Relaxed structures from a DFT study of CCC adsorbed on Co/Si-terminated CoSi2(110)

They can include metastable forms and reference structures, such as a clean host or a free molecule. Learned potentials proposed many of the starting structures, and made any amorphous part.

A slab (C3Co30Si60), relaxed in rev-vdW-DF2 with the first 54 atoms held:
93
Lattice="11.3475 0 0 -3.7825 10.6985 0 0 0 22.5" pbc="T T F"
Co 0 0 6
Si 6.935 0.446 6
Si 9.456 1.337 6
Co 5.043 1.783 6
Si 0.63 2.229 6
Si 3.152 3.12 6
Co -1.261 3.566 6
Si 5.674 4.012 6
Si 8.195 4.904 6
Co 3.783 5.349 6
Si -0.63 5.795 6
Si 1.891 6.687 6
Co -2.522 7.132 6
Si 4.413 7.578 6
Si 6.935 8.47 6
Co 2.522 8.915 6
Si -1.891 9.361 6
Si 0.63 10.253 6
Si 1.261 0.446 7.891
Co 8.195 0.892 7.891
Si 3.783 1.337 7.891
Si 6.304 2.229 7.891
Co 1.891 2.675 7.891
Si 8.826 3.12 7.891
Si 0 4.012 7.891
Co 6.935 4.458 7.891
Si 2.522 4.904 7.891
Si 5.043 5.795 7.891
Co 0.63 6.241 7.891
Si 7.565 6.687 7.891
Si -1.261 7.578 7.891
Co 5.674 8.024 7.891
Si 1.261 8.47 7.891
Si 3.782 9.361 7.891
Co -0.63 9.807 7.891
Si 6.304 10.253 7.891
Co 0 0 9.783
Si 6.935 0.446 9.783
Si 9.456 1.337 9.783
Co 5.043 1.783 9.783
Si 0.63 2.229 9.783
Si 3.152 3.12 9.783
Co -1.261 3.566 9.783
Si 5.674 4.012 9.783
Si 8.195 4.904 9.783
Co 3.783 5.349 9.783
Si -0.63 5.795 9.783
Si 1.891 6.687 9.783
Co -2.522 7.132 9.783
Si 4.413 7.578 9.783
Si 6.935 8.47 9.783
Co 2.522 8.915 9.783
Si -1.891 9.361 9.783
Si 0.63 10.253 9.783
Co 8.22 0.914 11.611
Co 6.935 4.458 11.606
Co 5.649 8.001 11.611
Si 1.246 0.429 11.665
Si 3.804 1.325 11.662
Si 6.314 2.228 11.684
Co 1.862 2.682 11.736
Si 8.841 3.144 11.726
Si -0.032 4.002 11.698
Si 2.554 4.913 11.698
Si 5.027 5.771 11.726
Co 0.659 6.233 11.736
Si 7.555 6.688 11.684
Si -1.282 7.59 11.662
Si 1.276 8.486 11.665
Si 3.795 9.382 11.671
Co -0.63 9.807 11.7
Si 6.292 10.232 11.671
Si 3.29 3.061 13.422
Si -0.768 5.855 13.421
Co 2.571 8.921 13.53
Si -2.003 9.337 13.48
Si 0.743 10.277 13.48
Co 7.515 10.693 13.53
Si 7.02 0.455 13.553
Si 9.402 1.353 13.569
Co 5.095 1.782 13.556
Si 0.606 2.143 13.619
Si 5.763 4.035 13.565
Si 8.106 4.88 13.564
Si 1.916 6.772 13.618
Co 8.774 7.133 13.556
Si 4.468 7.562 13.569
Si 6.85 8.461 13.552
Co -1.284 3.652 13.685
Co 3.806 5.263 13.685
C 0.272 3.626 14.771
C 2.249 5.29 14.771
C 1.261 4.458 14.989

A slab (C3Co30Si60), relaxed in rev-vdW-DF2 with the first 54 atoms held:
93
Lattice="11.3475 0 0 -3.7825 10.6985 0 0 0 22.5" pbc="T T F"
Co 0 0 6
Si 6.935 0.446 6
Si 9.456 1.337 6
Co 5.043 1.783 6
Si 0.63 2.229 6
Si 3.152 3.12 6
Co -1.261 3.566 6
Si 5.674 4.012 6
Si 8.195 4.904 6
Co 3.783 5.349 6
Si -0.63 5.795 6
Si 1.891 6.687 6
Co -2.522 7.132 6
Si 4.413 7.578 6
Si 6.935 8.47 6
Co 2.522 8.915 6
Si -1.891 9.361 6
Si 0.63 10.253 6
Si 1.261 0.446 7.891
Co 8.195 0.892 7.891
Si 3.783 1.337 7.891
Si 6.304 2.229 7.891
Co 1.891 2.675 7.891
Si 8.826 3.12 7.891
Si 0 4.012 7.891
Co 6.935 4.458 7.891
Si 2.522 4.904 7.891
Si 5.043 5.795 7.891
Co 0.63 6.241 7.891
Si 7.565 6.687 7.891
Si -1.261 7.578 7.891
Co 5.674 8.024 7.891
Si 1.261 8.47 7.891
Si 3.782 9.361 7.891
Co -0.63 9.807 7.891
Si 6.304 10.253 7.891
Co 0 0 9.783
Si 6.935 0.446 9.783
Si 9.456 1.337 9.783
Co 5.043 1.783 9.783
Si 0.63 2.229 9.783
Si 3.152 3.12 9.783
Co -1.261 3.566 9.783
Si 5.674 4.012 9.783
Si 8.195 4.904 9.783
Co 3.783 5.349 9.783
Si -0.63 5.795 9.783
Si 1.891 6.687 9.783
Co -2.522 7.132 9.783
Si 4.413 7.578 9.783
Si 6.935 8.47 9.783
Co 2.522 8.915 9.783
Si -1.891 9.361 9.783
Si 0.63 10.253 9.783
Co 8.179 0.865 11.619
Co 6.927 4.452 11.603
Co 5.715 8.003 11.608
Si 1.254 0.467 11.659
Si 3.779 1.359 11.662
Si 6.314 2.228 11.668
Co 1.883 2.7 11.693
Si 8.821 3.105 11.686
Si -0.033 4.022 11.685
Si 2.53 4.93 11.684
Si 5.037 5.791 11.696
Co 0.61 6.287 11.654
Si 7.602 6.664 11.729
Si -1.297 7.56 11.707
Si 1.309 8.475 11.707
Si 3.796 9.314 11.72
Si 6.294 10.237 11.666
Co -0.622 9.8 11.771
Si 9.413 1.323 13.549
Co 5.097 1.786 13.52
Si 0.523 2.179 13.477
Si 3.259 3.149 13.485
Si 5.696 4.036 13.55
Si 8.089 4.834 13.548
Si -2.02 9.331 13.534
Si 0.759 10.311 13.531
Co 7.523 10.666 13.508
Si 7 0.412 13.569
Co 10.039 3.576 13.573
Co 3.788 5.391 13.574
Si -0.528 5.717 13.572
Si 1.843 6.558 13.572
Si 4.567 7.587 13.571
Si 6.909 8.402 13.592
Co 8.869 6.988 13.692
Co 2.603 8.772 13.687
C -1.339 7.976 14.769
C 1.089 8.832 14.761
C -0.104 8.347 15.019

A slab (C3Co30Si60), relaxed in rev-vdW-DF2 with the first 54 atoms held:
93
Lattice="11.3475 0 0 -3.7825 10.6985 0 0 0 22.5" pbc="T T F"
Co 0 0 6
Si 6.935 0.446 6
Si 9.456 1.337 6
Co 5.043 1.783 6
Si 0.63 2.229 6
Si 3.152 3.12 6
Co -1.261 3.566 6
Si 5.674 4.012 6
Si 8.195 4.904 6
Co 3.783 5.349 6
Si -0.63 5.795 6
Si 1.891 6.687 6
Co -2.522 7.132 6
Si 4.413 7.578 6
Si 6.935 8.47 6
Co 2.522 8.915 6
Si -1.891 9.361 6
Si 0.63 10.253 6
Si 1.261 0.446 7.891
Co 8.195 0.892 7.891
Si 3.783 1.337 7.891
Si 6.304 2.229 7.891
Co 1.891 2.675 7.891
Si 8.826 3.12 7.891
Si 0 4.012 7.891
Co 6.935 4.458 7.891
Si 2.522 4.904 7.891
Si 5.043 5.795 7.891
Co 0.63 6.241 7.891
Si 7.565 6.687 7.891
Si -1.261 7.578 7.891
Co 5.674 8.024 7.891
Si 1.261 8.47 7.891
Si 3.782 9.361 7.891
Co -0.63 9.807 7.891
Si 6.304 10.253 7.891
Co 0 0 9.783
Si 6.935 0.446 9.783
Si 9.456 1.337 9.783
Co 5.043 1.783 9.783
Si 0.63 2.229 9.783
Si 3.152 3.12 9.783
Co -1.261 3.566 9.783
Si 5.674 4.012 9.783
Si 8.195 4.904 9.783
Co 3.783 5.349 9.783
Si -0.63 5.795 9.783
Si 1.891 6.687 9.783
Co -2.522 7.132 9.783
Si 4.413 7.578 9.783
Si 6.935 8.47 9.783
Co 2.522 8.915 9.783
Si -1.891 9.361 9.783
Si 0.63 10.253 9.783
Co 8.152 0.889 11.608
Co 1.922 2.693 11.595
Co 6.975 4.465 11.612
Si -1.298 7.569 11.601
Co 5.713 8.034 11.629
Si 3.861 9.363 11.573
Si 1.262 0.486 11.67
Si 3.8 1.335 11.746
Si 6.296 2.259 11.691
Si 8.823 3.098 11.677
Si 0.033 3.997 11.663
Si 5.081 5.802 11.683
Si 7.58 6.683 11.697
Si 1.351 8.501 11.691
Si 6.291 10.278 11.681
Si 2.55 4.934 11.754
Co 0.608 6.286 11.78
Co -0.625 9.764 11.776
Co 2.801 9.007 13.442
Co 11.188 0.303 13.536
Co 10.17 3.234 13.517
Co -2.431 7.155 13.537
Co 5.064 1.918 13.567
Si 3.116 3.137 13.579
Si 5.894 4.086 13.633
Si 8.206 4.831 13.603
Co 3.923 5.311 13.573
Si -0.778 5.41 13.573
Si 2.161 6.816 13.574
Si 6.897 8.524 13.603
Si -2.253 9.556 13.567
Si 0.887 10.313 13.577
Si 6.93 0.577 13.662
Si 9.144 1.238 13.691
Si 0.882 2.318 13.655
Si 4.605 7.545 13.672
C 0.365 6.755 14.087
C -0.595 7.804 14.127
C -0.528 9.222 14.112

A slab (C3Co30Si60), relaxed in rev-vdW-DF2 with the first 54 atoms held:
93
Lattice="11.3475 0 0 -3.7825 10.6985 0 0 0 22.5" pbc="T T F"
Co 0 0 6
Si 6.935 0.446 6
Si 9.456 1.337 6
Co 5.043 1.783 6
Si 0.63 2.229 6
Si 3.152 3.12 6
Co -1.261 3.566 6
Si 5.674 4.012 6
Si 8.195 4.904 6
Co 3.783 5.349 6
Si -0.63 5.795 6
Si 1.891 6.687 6
Co -2.522 7.132 6
Si 4.413 7.578 6
Si 6.935 8.47 6
Co 2.522 8.915 6
Si -1.891 9.361 6
Si 0.63 10.253 6
Si 1.261 0.446 7.891
Co 8.195 0.892 7.891
Si 3.783 1.337 7.891
Si 6.304 2.229 7.891
Co 1.891 2.675 7.891
Si 8.826 3.12 7.891
Si 0 4.012 7.891
Co 6.935 4.458 7.891
Si 2.522 4.904 7.891
Si 5.043 5.795 7.891
Co 0.63 6.241 7.891
Si 7.565 6.687 7.891
Si -1.261 7.578 7.891
Co 5.674 8.024 7.891
Si 1.261 8.47 7.891
Si 3.782 9.361 7.891
Co -0.63 9.807 7.891
Si 6.304 10.253 7.891
Co 0 0 9.783
Si 6.935 0.446 9.783
Si 9.456 1.337 9.783
Co 5.043 1.783 9.783
Si 0.63 2.229 9.783
Si 3.152 3.12 9.783
Co -1.261 3.566 9.783
Si 5.674 4.012 9.783
Si 8.195 4.904 9.783
Co 3.783 5.349 9.783
Si -0.63 5.795 9.783
Si 1.891 6.687 9.783
Co -2.522 7.132 9.783
Si 4.413 7.578 9.783
Si 6.935 8.47 9.783
Co 2.522 8.915 9.783
Si -1.891 9.361 9.783
Si 0.63 10.253 9.783
Co 1.858 2.659 11.61
Co 6.901 4.435 11.606
Co 0.677 6.23 11.594
Si 1.233 8.466 11.649
Co -0.666 9.791 11.624
Si 1.233 0.434 11.722
Co 8.219 0.93 11.741
Si 3.745 1.329 11.692
Si 6.255 2.23 11.709
Si 8.803 3.18 11.661
Si 0.004 4.024 11.686
Si 2.534 4.873 11.688
Si 5.03 5.797 11.731
Si 7.587 6.617 11.674
Si -1.225 7.55 11.677
Co 5.702 8.026 11.709
Si 3.788 9.356 11.697
Si 6.323 10.26 11.673
Si 6.768 0.422 13.433
Co -1.323 3.79 13.543
Co 3.76 5.249 13.546
Co -2.342 6.846 13.521
Si 7.219 8.259 13.517
Co 2.412 8.917 13.485
Si 9.496 1.574 13.586
Co 4.94 1.804 13.579
Si 0.593 2.301 13.571
Si 2.973 3.056 13.598
Si 5.694 4.004 13.564
Si 7.978 4.797 13.641
Si 1.912 6.659 13.605
Si 4.296 7.528 13.633
Si -1.853 9.269 13.595
Si 0.515 10.255 13.58
Co 7.566 10.649 13.582
Si -0.301 5.846 13.667
C 5.699 8.3 14.589
C 9.697 0.221 14.782
C 5.822 9.638 14.817

A slab (C3Co30Si60), relaxed in rev-vdW-DF2 with the first 54 atoms held:
93
Lattice="11.3475 0 0 -3.7825 10.6985 0 0 0 22.5" pbc="T T F"
Co 0 0 6
Si 6.935 0.446 6
Si 9.456 1.337 6
Co 5.043 1.783 6
Si 0.63 2.229 6
Si 3.152 3.12 6
Co -1.261 3.566 6
Si 5.674 4.012 6
Si 8.195 4.904 6
Co 3.783 5.349 6
Si -0.63 5.795 6
Si 1.891 6.687 6
Co -2.522 7.132 6
Si 4.413 7.578 6
Si 6.935 8.47 6
Co 2.522 8.915 6
Si -1.891 9.361 6
Si 0.63 10.253 6
Si 1.261 0.446 7.891
Co 8.195 0.892 7.891
Si 3.783 1.337 7.891
Si 6.304 2.229 7.891
Co 1.891 2.675 7.891
Si 8.826 3.12 7.891
Si 0 4.012 7.891
Co 6.935 4.458 7.891
Si 2.522 4.904 7.891
Si 5.043 5.795 7.891
Co 0.63 6.241 7.891
Si 7.565 6.687 7.891
Si -1.261 7.578 7.891
Co 5.674 8.024 7.891
Si 1.261 8.47 7.891
Si 3.782 9.361 7.891
Co -0.63 9.807 7.891
Si 6.304 10.253 7.891
Co 0 0 9.783
Si 6.935 0.446 9.783
Si 9.456 1.337 9.783
Co 5.043 1.783 9.783
Si 0.63 2.229 9.783
Si 3.152 3.12 9.783
Co -1.261 3.566 9.783
Si 5.674 4.012 9.783
Si 8.195 4.904 9.783
Co 3.783 5.349 9.783
Si -0.63 5.795 9.783
Si 1.891 6.687 9.783
Co -2.522 7.132 9.783
Si 4.413 7.578 9.783
Si 6.935 8.47 9.783
Co 2.522 8.915 9.783
Si -1.891 9.361 9.783
Si 0.63 10.253 9.783
Co 8.195 0.891 11.597
Co 1.903 2.658 11.615
Si 2.454 4.865 11.561
Si -1.193 7.617 11.561
Co -0.642 9.824 11.615
Si 1.247 0.445 11.698
Si 3.797 1.338 11.698
Si 6.312 2.228 11.727
Si 8.829 3.113 11.734
Si -0.006 3.996 11.697
Co 6.923 4.485 11.716
Si 4.984 5.779 11.696
Co 0.63 6.241 11.664
Si 7.624 6.702 11.696
Co 5.686 7.997 11.716
Si 1.267 8.485 11.697
Si 3.78 9.368 11.734
Si 6.297 10.254 11.727
Co 3.513 5.266 13.416
Co -2.251 7.215 13.416
Si 5.471 3.957 13.539
Si 8.39 4.971 13.531
Si 4.218 7.51 13.531
Si 7.138 8.524 13.539
Co -0.005 0.086 13.567
Si 7.021 0.482 13.578
Si 9.37 1.301 13.578
Co 5.048 1.697 13.567
Si 0.752 2.256 13.575
Si 3.118 3.005 13.64
Co -1.182 3.484 13.578
Co 2.443 8.997 13.578
Si -1.857 9.476 13.64
Si 0.509 10.226 13.575
Si -0.527 5.699 13.665
Si 1.788 6.782 13.664
C 6.744 5.011 14.515
C 5.864 7.472 14.515
C 6.304 6.242 14.707
